formula, space group, system, theory, remark, result
beta-nickel diphosphate, -, "(110)-oriented surface, film 14.9 angstroms in thickness", vdW-DF-cx, not the ground state, largest local spin magnetic moment μ_spin 1.631 μ_B
hexagonal SnNi3, -, "Ag dopant on a Sn site, 1/6 substitution", r2SCAN, -, a-axis lattice constant 5.242 Å; lattice parameter c 4.189 Å; average of the 12 shortest interatomic distances from the doping site 2.626 Å; volumetric strain based on volume per atom -0.558 %
Sn4MgTe5, No. 166, "(11-20)-oriented surface, film 6.6 angstroms in thickness", HSE06, -, electron affinity χ 4.4 eV
ZnCu2GeTe4, No. 121, "Co dopant on a Zn site, 1/4 substitution", PBEsol+SOC, "doubtful: the moment doesn't fit the electron count, so bands are partly filled on this k-mesh", net μ_spin per cell 2.408 μ_B; largest local spin magnetic moment μ_spin 1.818 μ_B; largest single-atom μ_orb (magnitude) 0.175 μ_B
PtCaGeSi2, No. 107, "(100)-oriented surface, film 6.4 angstroms in thickness", PBEsol, -, work function φ 4.3 eV
Sn3Pd2, No. 194, "(0001)-oriented surface, film 6.5 angstroms in thickness", LDA, -, surface energy 0.9 J/m^2
PbCsAs, No. 160, "(010)-oriented surface, film 15.3 angstroms in thickness", r2SCAN+rVV10, -, surface energy 0.4 J/m^2
Bi2CuS4, No. 12, -, HSEsol, -, computed energy band gap 0.0 eV
AlCo2YC, No. 63, "Hf dopant on an Y site, 1/6 substitution", r2SCAN-L, -, DOS near E_F (about ±0.4 eV) 0.592 states/eV per atom
Ir6YGe3Si, No. 187, "neutral missing Ge atom, calculated in a cell of 33 atoms", r2SCAN, -, average outward displacement of the defect's nearest neighbors -0.031 Å; largest displacement magnitude among host-lattice atoms 0.237 Å
LiBa3Nb2O9, P-3m1, "neutral O vacancy (next to 2 Nb), 45-atom cell, from the pure elements", BEEF-vdW, doubtful: it includes the strain energy of another functional's geometry, E_f -0.1 eV
BeRbI3, No. 12, "neutral Xe at an interstitial site, calculated in a cell of 30 atoms", HSE06, -, computed maximum gap around the Fermi energy 4.742 eV; computed energy separation between the highest filled and lowest empty states 4.742 eV
Pd6Ca2As3, No. 189, "(10-10)-oriented surface, film 6.3 angstroms in thickness", r2SCAN+SOC, -, work function φ 3.8 eV
CaCuSn, P-62m, "(10-10) surface, 19.1 Å film", PBEsol, -, surface energy 1.0 J/m^2
CuAuYMg, -, "(110) film, thickness t ≈ 7 Å", HISS+SOC, -, work function φ 3.3 eV
MgLa14Bi, P4/mmm, "neutral La vacancy (site 1 of 5), 32-atom cell", rMS-RPBEl, -, DOS near E_F (about ±0.4 eV) 1.443 states/eV per atom
FeTaB, No. 189, -, PBEsol, -, DOS near E_F (about ±0.2 eV) 0.617 states/eV per atom
Ta3ZrC4, No. 166, "neutral missing Zr atom, calculated in a cell of 32 atoms", PBEsol, -, DOS near E_F (about ±0.4 eV) 0.285 states/eV per atom
Pd3NiTi4Hf4, No. 6, -, vdW-DF-cx, -, DOS near E_F (about ±0.4 eV) 1.103 states/eV per atom
ZrAg2K2Te4, No. 5, "neutral missing K atom, calculated in a cell of 36 atoms", r2SCAN, -, largest displacement magnitude among host-lattice atoms 0.209 Å
ordered In0.4Ga0.6P0.4Sb0.6, No. 8, "(010)-oriented surface, film 4.2 angstroms in thickness", PBEsol, -, computed smallest direct gap 1.520 eV
TiZr2S3Se3, -, "Sn dopant on a Zr site (next to 3 S and 3 Se) in a sheet, 1/6 substitution", TM, -, ionization energy 5.9 eV
MgRhSi2, Cmcm, "(010) surface, 4.5 Å film", LDA, -, work function φ 4.5 eV
FeBaP, No. 129, "neutral missing Ba atom, vs. pure elements, 24 atoms/cell", PBEsol, -, E_f 2.2 eV
antiperovskite MgCo3C, Pm-3m, "Cu substituting for Mg, 12.5% Cu", MGGAC, -, DOS near E_F (about ±0.4 eV) 0.624 states/eV per atom; spin polarization P close to the Fermi level -48.29 %; net μ_spin per cell 31.85 μ_B; largest local spin magnetic moment μ_spin 1.533 μ_B
TlHgF6, No. 2, "sheet, 2 layers thick", r2SCAN+D3(BJ), -, work function φ 9.2 eV
Mg4Ag5Bi, P4/mmm, "Sb substituting for Bi, 1 in 4", LDA, doubtful: it includes the strain energy of another functional's geometry, substitution energy 0.1 eV
diniobium trioxide, No. 15, "(110)-oriented surface, film 8.8 angstroms in thickness", PBEsol, -, work function φ 4.1 eV
Ir6CoNi, C2/m, "neutral Ir vacancy (next to 1 Co, 8 Ir and 3 Ni), 32-atom cell, from the pure elements", r2SCAN, -, E_f 2.0 eV
PtCu6, R-3, -, HSE06, -, DOS near E_F (about ±0.4 eV) 0.239 states/eV per atom
SnGe4Se4Te, R3m, -, PET-MAD-S 1.6 (machine-learned potential), without LO-TO splitting, ω_max(Γ) 213 cm^-1
Zn5PtLa6, No. 12, "neutral Pt-on-Zn antisite defect (next to 8 La), calculated in a cell of 36 atoms", r2SCAN, -, average outward displacement of the defect's nearest neighbors -0.079 Å; largest displacement magnitude among host-lattice atoms 0.195 Å